Calculated properties

Q: What does EAM (force field) give for C11b Zr2Pd (under +1.5% shear between [110] and [001]) (remark: without LO-TO splitting)?
A: The highest Γ-point phonon frequency is 183 1/cm.

Q: What does DFT-PBEsol give for Hf2Rh [P-3m1] (remark: without LO-TO splitting)?
A: The highest Γ-point phonon frequency is 165 1/cm.

Q: What does DFT-r2SCAN give for AcCuSO6 [P312] (remark: without LO-TO splitting)?
A: The highest Γ-point phonon frequency is 768 1/cm.

Q: What does DFT-PBEsol give for Cu5S2SeTe2 [R3m] (remark: without LO-TO splitting)?
A: The highest Γ-point phonon frequency is 348 1/cm.

Task: estimate the PET-MAD-S 1.6 (machine-learned potential) result for YScCSe [P-3m1] (remark: without LO-TO splitting).
Answer: highest Γ-point phonon frequency 551 1/cm

Task: estimate the DFT-r2SCAN result for BaSrFe2S6 [Fm-3m] (remark: doubtful; without LO-TO splitting).
Answer: highest Γ-point phonon frequency 322 1/cm

Task: estimate the rVV10 result for Ca2AsPS6 [R3] (-1% (0001) biaxial strain) (remark: without LO-TO splitting).
Answer: highest Γ-point phonon frequency 535 1/cm

Q: What does DFT-r2SCAN give for Sn3SiGe4 [Cm] (2 GPa) (remark: without LO-TO splitting)?
A: The highest Γ-point phonon frequency is 356 1/cm.

Q: What does AM05 give for rocksaline MgMoN2 (-1% axial strain in the [0001] direction) (remark: without LO-TO splitting)?
A: The highest Γ-point phonon frequency is 794 1/cm.

Task: estimate the PET-MAD-S 1.6 (machine-learned potential) result for Cu4Sn [I4/m] (remark: without LO-TO splitting).
Answer: highest Γ-point phonon frequency 194 1/cm

Task: estimate the r2SCAN+D3(BJ)-ATM result for SrSiF6 [R-3] (remark: without LO-TO splitting).
Answer: highest Γ-point phonon frequency 727 1/cm

Q: What does MACE-MPA-0 (machine-learned potential) give for CaYAuAg [F-43m] (remark: without LO-TO splitting)?
A: The highest Γ-point phonon frequency is 165 1/cm.

Q: What does PET-OMAD-S (machine-learned potential) give for La2PtZn [Amm2] (remark: doubtful: it relaxed to a cell whose proportions differ from the given one's by over 8%; without LO-TO splitting)?
A: The highest Γ-point phonon frequency is 177 1/cm.

Task: estimate the DFT-HSE06 result for ZnAl2SiN4 [Pm] (remark: without LO-TO splitting).
Answer: highest Γ-point phonon frequency 967 1/cm

Task: estimate the DFT-PBEsol result for Be2Hg4TeSe5 [Cm] (-1.5% (001) biaxial strain) (remark: without LO-TO splitting).
Answer: highest Γ-point phonon frequency 510 1/cm

Task: estimate the DFT-r2SCAN result for Mg3Pb4S7 [R-3m] (+0.75% axial strain in the [0001] direction) (remark: without LO-TO splitting).
Answer: highest Γ-point phonon frequency 333 1/cm